{"compound": "Cs2NaScH6", "space_group": "Fm-3m", "system": "(110) surface, 12.5 Å film", "method": "N12-SX", "E_vac − E_VBM [eV]": 5.42}